Cs2H2SSe (space group P-1, No. 2), P-1 order with 100% unlike pairs by PBEsol -> atomic volume 31 Å^3/atom
Rh3Li2NaS6 (space group R-3, No. 148) by TASK -> electron band mass 0.64 mₑ
CoRuW2 (space group P4/mmm, No. 123) by r²SCAN-L -> average DOS within approximately ±0.2 eV of the Fermi level 0.826 states/eV per atom, average electron speed at the Fermi level 4.902 10⁵ m/s
AlAg2BaTe4 (space group I-42m, No. 121) by PET-MAD-S 1.6 (machine-learned potential) -> K0 36 GPa
CuYTe2 (space group C2/m, No. 12) by PBEsol -> formation energy -0.9 eV/atom
MnCoN2 (space group I-42d) by AM05 -> calculated Eg 0.0 eV
Fe2NbBa3S9 (space group P-3m1, No. 164), at 1 GPa by r2SCAN -> net spin moment 0.6 Bohr magnetons per atom
ZrHfSi2 (space group P4/mmm, No. 123), +3% uniaxial strain along [100], other dimensions held by SevenNet-l3i5 (machine-learned potential) -> energy relative to the unstrained structure 9.541 meV/atom, stress along the uniaxial loading direction (positive for tension) 5.085 GPa
Ti3B2O (space group C2/c) by HSE06 -> average DOS within approximately ±0.4 eV of the Fermi level 0.176 states/eV per atom
MnFeAu4Pd3 (space group P1) by r2SCAN -> net spin moment 0.9 Bohr magnetons per atom
Ni2PtCoSi4 (space group Pm, No. 6) by GFN1-xTB (tight binding) (remark: doubtful: it relaxed to a cell whose proportions differ from the given one's by over 8%) -> Voigt–Reuss–Hill shear modulus 44.53 GPa, E_VRH 118.8 GPa, polycrystalline Poisson's ratio ν (Hill average) 0.334, polycrystalline P-wave velocity 4.981 km/s, transverse wave speed cT in a polycrystalline solid 2.486 km/s, Debye temperature ΘD from the average sound velocity 345.1 K
KAsHf2O6 (space group Amm2, No. 38), at 6 GPa by PBEsol -> atomic volume 13 Å^3/atom